DFT results

According to r2SCAN-L, Au substituting for Zn (site 2 of 2) in CdHgZnS3 (Pmm2) (1 in 4) (remark: doubtful) has a net spin magnetization integrated over the cell of 0.109 μ_B and a maximum atom-resolved spin moment of 0.026 μ_B.
At the r2SCAN+D3(BJ) level, a V<sub>Cl</sub> (q = 0) center (site 1 of 2) in KNa<sub>2</sub>YCl<sub>6</sub> (No. 146) (30-site supercell) shows a net spin magnetization integrated over the cell of 1 μ_B and a maximum atom-resolved spin moment of 0.146 μ_B.
According to DFT (PBEsol), an Al<sub>Zn</sub> center in dizinc titanate (No. 227) (site fraction 1/8) has a net spin magnetization integrated over the cell of 1 μ_B and a maximum atom-resolved spin moment of 0.209 μ_B.
At the AM05 level, a F<sub>i</sub> (q = 0) center in RbGeSbBr<sub>6</sub> (No. 149) (27-site supercell) (remark: doubtful: the moment doesn't fit the electron count, so bands are partly filled on this k-mesh) shows a net spin magnetization integrated over the cell of 0.604 μ_B and a maximum atom-resolved spin moment of 0.038 μ_B.
According to DD-RSH-CAM, a V<sub>Cl</sub> (q = 0) center (next to 2 Cl) in Rb<sub>2</sub>AgCl<sub>7</sub> (No. 12) (40-site supercell) has a net spin magnetization integrated over the cell of 1 μ_B and a maximum atom-resolved spin moment of 0.465 μ_B.
At the SOGGA11 level, a Rh<sub>Cu</sub> center in chalcopyrite copper indium disulfide (site fraction 1/8) (remark: doubtful: the moment doesn't fit the electron count, so bands are partly filled on this k-mesh) shows a net spin magnetization integrated over the cell of 1.091 μ_B and a maximum atom-resolved spin moment of 0.586 μ_B.
According to MVS, a V<sub>In</sub> (q = 0) center (site 1 of 2) in In<sub>2</sub>GaAl<sub>3</sub>Sb<sub>6</sub> (No. 156) (36-site supercell) (remark: doubtful: the moment doesn't fit the electron count, so bands are partly filled on this k-mesh) has a net spin magnetization integrated over the cell of 1.167 μ_B and a maximum atom-resolved spin moment of 0.277 μ_B.
At the r2SCAN+D4 level, a P<sub>Se</sub> center (site 2 of 2) in ZnIn<sub>2</sub>S<sub>2</sub>Se<sub>2</sub> (No. 1) (site fraction 1/10) shows a net spin magnetization integrated over the cell of 1 μ_B and a maximum atom-resolved spin moment of 0.482 μ_B.
According to DFT (r2SCAN), a V<sub>F</sub> (q = 0) center (site 3 of 3) in ScInCrF<sub>6</sub> (No. 5) (27-site supercell) has a net spin magnetization integrated over the cell of 13 μ_B and a maximum atom-resolved spin moment of 3.495 μ_B.
According to r2SCAN+rVV10, Re substituting for Bi in skippenite (Bi2Se2Te) (R-3m) (1 in 14) has a net spin magnetization integrated over the cell of 2 μ_B.
According to HSE12s, a V<sub>Al</sub> (q = 0) center in InGa<sub>2</sub>AlP<sub>4</sub> (No. 156) (32-site supercell) (remark: doubtful) has a net spin magnetization integrated over the cell of 0.500 μ_B and a maximum atom-resolved spin moment of 0.080 μ_B.
At the N12 level, a neutral Rb interstitial in Rb2ZnGe (Cmcm) (32-atom cell) (remark: doubtful) shows a net spin magnetization integrated over the cell of 0.248 μ_B and a maximum atom-resolved spin moment of 0.006 μ_B.
According to DFT (PBEsol), a Si<sub>P</sub> center (site 2 of 2) in disodium calcium diphosphate (No. 2) (site fraction 1/8) has a net spin magnetization integrated over the cell of 1 μ_B and a maximum atom-resolved spin moment of 0.267 μ_B.
At the TASK level, a Zn<sub>Sc</sub> center in wolframite-type scandium orthoniobate (site fraction 1/8) shows a net spin magnetization integrated over the cell of 1.003 μ_B and a maximum atom-resolved spin moment of 0.090 μ_B.
At the vdW-DF2 level, a Se<sub>In</sub> center in thortveitite-type indium pyrosilicate (site fraction 1/6) shows a net spin magnetization integrated over the cell of 1 μ_B and a maximum atom-resolved spin moment of 0.580 μ_B.
At the DFT (PBEsol) level, an Al<sub>Ge</sub> center (site 2 of 2) in Ge<sub>2</sub>ZrTiO<sub>6</sub> (No. 160) (site fraction 1/6) shows a net spin magnetization integrated over the cell of 1 μ_B and a maximum atom-resolved spin moment of 0.103 μ_B.